First-principles data

formula  system  method  remark  result
MgAl2O4 in non-crystalline form  one N2 molecule  r²SCAN+rVV10  not checked against measurements; a learned potential made the glass; in some cells a lower path may be missing, or what the saddle joins is unconfirmed, or the top is approximate, as no saddle converged, or the gas is partly an ion, which semilocal DFT favours  activation energy for permeation, from the gas phase to the top of the easiest path through the glass (median of 5 cells) 3.79 eV; ZPE-corrected permeation barrier (highest point on the lowest-barrier path through the glass, relative to the free gas, median of 5 cells) 3.86 eV
a-SiO2 (normal density, bond-switching model)  one Xe atom, at one cell's bottleneck, in a ring of 8 Si and 8 O atoms, centred 2.06 Å from the nearest atom of the undisturbed glass, closest contact Xe to O 2.81 Å  rev-vdW-DF2 on r²SCAN+rVV10 geometries  not checked against measurements; the glass is a bond-switching model  permeation barrier (highest point on the lowest-barrier path through the glass, relative to the free gas) 2.48 eV; migration energy E_m (deepest site to the peak of the lowest-barrier path across the glass) 2.64 eV
amorphous Na2Si2O5  one triplet O2 molecule, at one cell's bottleneck, in a ring of 4 Na, 2 Si and 6 O atoms, centred 1.42 Å from the nearest atom of the undisturbed glass, closest contact O to O 2.56 Å  r²SCAN+rVV10  not checked against measurements; a learned potential made the glass; bonds of the glass change; the search can miss sites where the gas takes an electron or reacts  permeation barrier (highest point on the lowest-barrier path through the glass, relative to the free gas) 0.77 eV; migration energy E_m (deepest site to the peak of the lowest-barrier path across the glass) 1.08 eV; ZPE correction to the permeation barrier 0.04 eV
SnO2 in non-crystalline form  one He atom, at one cell's bottleneck, in a ring of 5 Sn and 5 O atoms, centred 1.83 Å from the nearest atom of the undisturbed glass, closest contact He to O 2.13 Å  rev-vdW-DF2 on r²SCAN+rVV10 geometries  not checked against measurements; a learned potential made the glass  permeation barrier (highest point on the lowest-barrier path through the glass, relative to the free gas) 1.13 eV; migration energy E_m (deepest site to the peak of the lowest-barrier path across the glass) 0.98 eV